{"formula": "Sn3ZnO4", "sg": "No. 25", "case": "biaxially strained by -2.25% in the (001) plane, cell otherwise fixed", "xc": "PBE+D3(BJ)", "mean nearest-neighbour (NN) spacing [Å]": 2.108, "d_min(O–first shell) [Å]": 1.980, "maximum first-shell bond length around oxygen [Å]": 2.226}
{"formula": "Ti3P2S3", "sg": "No. 189", "xc": "PET-OMAD-S (machine-learned potential)", "E_form [eV per atom]": -1.01}
{"formula": "GaInSiGeO7", "sg": "No. 1", "xc": "MACE-MPA-0 (machine-learned potential)", "E_form [eV per atom]": -2.13}
{"formula": "CoAl2", "sg": "No. 164", "case": "P = 2 GPa", "xc": "GGA-PBEsol", "volume [Å^3/atom]": 13.1}